Simulation summary

We ran DFT-r2SCAN on the (0001) surface of Ba3CrS5 (P63/mcm) (remark: perhaps lowered by a distortion) and found that its surface energy is 0.5 J/m2. We ran DFT-r2SCAN on the (001) face of WAlBaNaO6 (P4/nmm) and found that its surface energy is 0.9 J/m2. We ran DFT-r2SCAN on the (010) surface of Ag3F8 (P21/c) and found that its surface energy is 0.2 J/m2. When the (001) face of GaMnAs2 (I-42d) is calculated with DFT-r2SCAN, the surface energy is 0.7 J/m2.